| Formula | Space group | System | Functional | Remark | Substitution energy [eV] |
|---|---|---|---|---|---|
| PtSSe | - | P-for-Se substitution in a sheet, 1-in-12 replacement | DFT-PBEsol | - | 0.99 |
| InSc5N5Sb | P3m1 | Mg-for-Sc substitution (site 5 of 5), 1-in-15 replacement | DFT-PBEsol | doubtful | 2.54 |